DFT results

r2SCAN+U predicts that MoBO3 (C2/c) has a theoretical E_gap of 3.76 eV.
r²SCAN gives Pt2TaO6 (No. 136) a mass density of 10.74 g/cm3, an energy above the convex hull of competing phases of 129 meV per atom, a cohesive energy per atom of 5.45 eV/atom and a DOS at the Fermi level of 0.13 per eV per atom.
r²SCAN predicts that Zr2Ti2Mo (No. 166) has a shear elastic modulus of 49 GPa and a Young's modulus (Y) of 129 GPa.
r2SCAN+rVV10 predicts that ordered Sb2Se2.25S0.75 (No. 2) has a formation enthalpy of -0.29 eV/atom.
MPB, on r2SCAN with the gap of HSE06 gives Cu2MgSiSe4 (Pmn21) a minimum center-to-center spacing of two waveguides at a wavelength of 1310 nm of 1332 nm.
r2SCAN, from the optical spectrum gives Ba3AlO4 (No. 140) a free-carrier plasma energy of 1.56 eV.
r2SCAN+U gives Cr2TiV2O10 (P21/c) a shear elastic modulus of 69 GPa and a Young's modulus (Y) of 174 GPa.
r²SCAN predicts that GaAl2C (P-3m1) has a magnetization M of 0.00 Bohr magnetons per atom.
PBEsol gives Zr2CN (No. 227) (wavelength: 633, thickness: 10) an a* minus b* in the CIE L*a*b* colour space of 27.
r²SCAN predicts that the (0001) surface of HfGe2N4 (P-3m1) has an ionization potential of 6.56 eV.
r²SCAN gives ThPt15In2Sn2 (P4/mmm) a mass density of 17.97 g/cm3, an energy above the convex hull of competing phases of 18 meV per atom, a cohesive energy per atom of 5.68 eV/atom and a DOS at the Fermi level of 0.41 per eV per atom.
r2SCAN+U predicts that CrB4O6N (No. 186) has a shear elastic modulus of 184 GPa and a Young's modulus (Y) of 451 GPa.
r²SCAN gives B2O3 (I213) a formation enthalpy of -2.51 eV/atom. In experiments on B2O3 (phase not stated), the formation enthalpy is -1263.6 kJ/mol (298 K).
r²SCAN gives Sc3InTe6 (No. 146) a mass density of 5.41 g/cm3, an energy above the convex hull of competing phases of 70 meV per atom and a cohesive energy per atom of 3.94 eV/atom.
r2SCAN+rVV10 predicts that Tl3AsS4 (No. 217) has a formation enthalpy of -0.33 eV/atom.
Meep, on r2SCAN gives InSn3As (No. 111) a wire grid polarizer contrast ratio at 365 nm of 47.3 dB and a transmittance of the wire-grid polariser at a wavelength of 365 nm of 61 %.
r2SCAN+rVV10 gives K3Bi2InS6 (No. 160) an average volume per atom of 27.1 Å^3/atom.
vdW-DF-cx predicts that 1T-tin disulfide has a magnetization M of 0.00 Bohr magnetons per atom.
Boltzmann equation in PET-MAD, on a structure that the potential relaxed and DFT didn't gives Mg2Pt3O8 (No. 12) (temperature: 300) a MLIP-BTE fraction of phonon thermal conductivity arising from intermode tunneling at 300 K of 0.81 %, a proportion of heat-carrying phonon scattering due to 4-phonon interactions at 300 K (Peierls-Boltzmann equation, machine-learning force field) of 3.7 %, a phonon mean-free-path at a normalised accumulated thermal conductivity of 0.5 at 300 K (Peierls–Boltzmann equation, ML interatomic potential) of 108.2 nm, a MLIP lattice thermal conductivity in the a direction at 300 K from the phonon BTE of 9.77 W/mK, a BTE-calculated LTC along the b axis at 300 K using a machine-learning force field (MLFF) of 30.13 W/mK and a lattice thermal conductivity along the c axis at 300 K (BTE, MLIP) of 37.10 W/mK.
DD-r2SCANH predicts that vaterite calcium carbonate (Cc model) has an energy by which the lowest direct gap exceeds the band gap with the DD-r2SCANH functional of 0.05 eV.
isotropic Eliashberg theory in r2SCAN gives CaPd5 (P6/mmm) a superconducting Tc within the isotropic approximation to Eliashberg theory of 0.3 K.
r²SCAN gives BaC6F (No. 194) a reflectance contrast between polarisations at 633 nm of 67 points, an average interband ε2 from 800 to 2500 nm of 0.4, a volume-normalized absorption cross-section of a small spherical particle in water, averaged over λ = 700–1350 nm of 5.0 μm² per μm³ and a volume-normalized absorption cross-section of a small spherical particle in water, averaged over λ = 400–700 nm of 41.1 μm² per μm³.
r²SCAN predicts that aluminum tetraoxycarbide (No. 36) has a r2SCAN Boltzmann-transport lattice thermal conductivity κl along the best-conducting direction at 300 K of 59.75 W/mK and a lattice thermal conductivity enhancement on isotopic purification at 300 K (r2SCAN) of 0.2 %.
r2SCANh predicts that Li2Cu7V3Te12 (No. 35) has an average volume per atom of 26.7 Å^3/atom.
r2SCAN+rVV10 gives YGaH2 (Cmcm) a mass density of 5.61 g/cm3, an energy above the convex hull of competing phases of 95 meV per atom, a cohesive energy per atom of 3.61 eV/atom and a DOS at the Fermi level of 0.10 per eV per atom.
r2SCAN+rVV10 predicts that Rb2KCd7TlIn3Sb13 (Cm) has a formation enthalpy of -0.24 eV/atom.
a fit to the RPA's screening (on r2SCAN's bands) gives ordered W0.5Mo0.5Se2 (No. 187) a range-separation parameter of 1.35 Å⁻¹.
r²SCAN predicts that Zr3GeB4 (No. 187) has a magnetization M of 0.00 Bohr magnetons per atom.
HSE06 predicts that ordered Ge0.625Si0.375 (No. 186) has a theoretical Eg (direct) of 0.74 eV, a theoretical band gap in the presence of spin-orbit coupling of 0.64 eV, a mass density of 4.27 g/cm3 and an energy above the convex hull of competing phases of 28 meV per atom.
r²SCAN gives silicon carbide (No. 164) a shear elastic modulus of 185 GPa and a Young's modulus (Y) of 432 GPa. Experiment gives SiC (phase not stated) a shear modulus of 181 GPa (sublimed, 3.157 g/cm3). Experiment gives SiC (α, P63mc) a Young's modulus of 480 GPa (ceramic, hot-pressed).
r²SCAN predicts that InBO2 (No. 1) has a formation enthalpy of -1.89 eV/atom.
r2SCAN+U+rVV10 predicts that delafossite copper indium oxide has a mass density of 6.44 g/cm3 and an energy above the convex hull of competing phases of 15 meV per atom.